First-principles data

Task: estimate the HISS result for an ultrathin sheet of Bi2Sb2S3Te3 (P2/m, monoclinic) (3-layer-thick film).
Answer: calculated band gap 0.55 eV

Task: estimate the r²SCAN result for a (100) film of IrB (about 8 Å thick).
Answer: calculated band gap 0.00 eV

Q: What does PBEsol give for Ge2Si5C(010) surface (Cm, monoclinic) (film 3.7 angstroms in thickness)?
A: The calculated band gap is 0.24 eV.

Task: estimate the EV93 result for the (110) face of Fe4Co5 intermetallic (I4/mmm, tetragonal) (film 11.9 angstroms in thickness).
Answer: calculated band gap 0.00 eV

Q: What does HSE06 give for Ag2AuVS4 (silver gold vanadium sulfide) (I-42m, tetragonal) (remark: doubtful)?
A: The calculated band gap is 0.38 eV.

Task: estimate the r²SCAN result for Cs2PtF4BrCl (I4mm).
Answer: calculated band gap 1.97 eV

Task: estimate the PBEsol result for the (11-20) surface of Ti4C3Bi (R-3m) (4.7 Å film).
Answer: calculated band gap 0.00 eV

Q: What does HSE06 give for PuSb (plutonium monoantimonide) (Fm-3m, cubic)?
A: The calculated band gap is 0.00 eV.

Task: estimate the r²SCAN+SOC result for RuPt8 intermetallic (I4/mmm, tetragonal).
Answer: calculated band gap 0.00 eV

Q: What does HSE06 give for Y3CBi(10-10) surface (P6_3/mmc, hexagonal) (film 11.7 angstroms in thickness)?
A: The calculated band gap is 0.00 eV.

Task: estimate the HSE06 result for the (101) face of Nb5Mo4Al intermetallic (P4/mmm, tetragonal) (film 9.5 angstroms in thickness).
Answer: calculated band gap 0.00 eV

Task: estimate the HSE06 result for Co2Pt3Ni4 intermetallic (C2/m, monoclinic).
Answer: calculated band gap 0.00 eV

Task: estimate the HSE06 result for CoPt2Ge4 (C2/m).
Answer: calculated band gap 0.00 eV

Q: What does HISS give for Sc6CuTeSe (P-6)?
A: The calculated band gap is 0.00 eV.

Q: What does HSE06 give for a (001) slab of TaNb11 intermetallic (thickness t ≈ 15 Å)?
A: The calculated band gap is 0.00 eV.

Q: What does HSE06 give for the (10-10) surface of Ta2Fe3Ga (P63/mmc) (8.3 Å film)?
A: The calculated band gap is 0.00 eV.